Calculated properties

compound	symmetry	functional	mean interband ε2 from 800 to 2500 nm
L12 LaPd3	Pm-3m	r2SCAN meta-GGA	0.05
BaZnIn2Ge	Imm2, #44	r2SCAN meta-GGA	26
Hf2Pt3Zn2	C2/m, #12	r2SCAN meta-GGA	37
Rh3Ge2	Cmcm, #63	r2SCAN meta-GGA	35